Q: What does PBE0-D3(BJ) give for gaseous Mo(iBu)Cl5?
A: The distance from the central Mo to the ligand C atom is 2.215 Å, the smallest Mo-Cl interatomic distance, central atom to ligand is 2.263 Å, the longest Mo–Cl distance from central atom to ligand is 2.385 Å, the IAO atomic charge at the Mo centre is 1.20 e and the Bader charge of the central Mo atom is 2.09 e.

Task: estimate the ωB97X-D3(BJ) result for gaseous Mo(iPr)Cl5⁻ (doublet, anion of: pentachloro(isopropyl)molybdenum).
Answer: distance from central Mo to ligand C 2.164 Å, minimum center–ligand bond length r(Mo–Cl) 2.329 Å, longest center-to-ligand Mo–Cl distance 2.424 Å, C-Mo-Cl bond angle (min.) 75 °, largest C–Mo–Cl bond angle 153 ° and smallest Cl–Mo–Cl bond angle 78 °

Q: What does ωB97X-D3(BJ) give for the product complex of the gas-phase silylation Mo(CH2CHCH2)Cp(CO)2 + Si2H6 → Mo(SiH3)Cp(CO)2 + SiH3CH2CHCH2 (spin multiplicity 1)?
A: The Mo-C bond length (bond that breaks during the reaction) is 2.31 Å, the MBO(Mo–C) for the bond broken during the reaction is 1.38, the d(Si–Si) of the breaking bond is 5.85 Å, the Mayer bond order of the Si-Si bond cleaved in the reaction is 0.00, the r(Mo–Si) for the bond made in the reaction is 2.54 Å and the MBO(Mo–Si) for the bond formed during the reaction is 0.83.

Task: estimate the PBE0-D3(BJ) result for gaseous MoMeF5.
Answer: distance from the central Mo to the ligand C atom 2.117 Å, distance from the central Mo to the ligand F atom 1.836 Å, IAO atomic charge at the Mo centre 2.18 e and Bader charge of the central Mo atom 2.94 e

Q: What does ωB97X-D3(BJ) give for gaseous MoEtCl⁺ (quartet, cation of: chloro(ethyl)molybdenum)?
A: The distance from central Mo to ligand C is 2.042 Å, the Mo–Cl separation is 2.203 Å and the carbon–molybdenum–chlorine angle is 114 °.

Q: What does ωB97X-D3(BJ) give for the transition state of the gas-phase protolysis MoH2Cp2 + CH3OH → MoH2(CH3O)Cp + CpH (on the singlet surface)?
A: The distance between the Mo and C atoms of the bond being broken is 2.17 Å, the Mo-C Mayer bond order (breaking bond) is 1.93, the distance between the H and O atoms of the bond being broken is 1.27 Å, the H-O Mayer bond order (breaking bond) is 0.36, the length of the forming Mo–O bond is 2.10 Å and the MBO of the forming Mo–O bond is 0.50.

Task: estimate the ωB97X-D3(BJ) result for gaseous MoMeCl3⁺ (doublet, cation of: trichloro(methyl)molybdenum).
Answer: Mo–C separation 2.022 Å, minimum center–ligand bond length r(Mo–Cl) 2.152 Å, longest center-to-ligand Mo–Cl distance 2.163 Å, C-Mo-Cl bond angle (min.) 103 °, largest C–Mo–Cl bond angle 106 ° and smallest Cl–Mo–Cl bond angle 109 °

Q: What does ωB97X-D3(BJ) give for gaseous MoEt⁻ (quintet, anion of: ethylmolybdenum)?
A: The distance from central Mo to ligand C is 2.160 Å.

Task: estimate the ωB97X-D3(BJ) result for the transition state of the gas-phase ligand exchange Mo(CH2CHCH2)Cp(CO)2 + AlCl3 → MoCpCl(CO)2 + Al(CH2CHCH2)Cl2 (singlet path, step 1 of 2).
Answer: Mo-C bond length (bond that breaks during the reaction) 2.21 Å, MBO(Mo–C) for the bond broken during the reaction 1.49, Al-Cl bond length (bond that breaks during the reaction) 2.18 Å, MBO(Al–Cl) for the bond broken during the reaction 0.86, r(Mo–Cl) for the bond made in the reaction 3.22 Å and MBO(Mo–Cl) for the bond formed during the reaction 0.23

Task: estimate the ωB97X-D3(BJ) result for gaseous MoMeF5⁻ (doublet, anion of: pentafluoro(methyl)molybdenum).
Answer: Mo–C separation 2.141 Å, minimum center–ligand bond length r(Mo–F) 1.858 Å, longest center-to-ligand Mo–F distance 1.939 Å, C-Mo-F bond angle (min.) 79 °, largest C–Mo–F bond angle 160 ° and smallest F–Mo–F bond angle 81 °

Q: What does ωB97X-D3(BJ) give for gaseous MoMeCl (name: chloro(methyl)molybdenum)?
A: The Mo–C separation is 2.091 Å, the Mo–Cl separation is 2.278 Å and the carbon–molybdenum–chlorine angle is 121 °.

Q: What does ωB97X-D3(BJ) give for the gas-phase ligand exchange MoCp(CO)2(NO) + AlH3 → MoH(CO)2(NO) + AlH2Cp?
A: The Mo–C interatomic distance for the bond that reacts in the first reactant is 2.34 Å, the MBO of the reacting Mo–C bond in reactant 1 is 1.78, the Mo Hirshfeld charge (first reactant) is 0.36 e, the internuclear distance of the reacting Al–H bond in the second reactant is 1.59 Å, the Al–H Mayer bond order in the second reactant (reacting bond) is 0.95 and the Al Hirshfeld charge (reactant 2) is 0.49 e.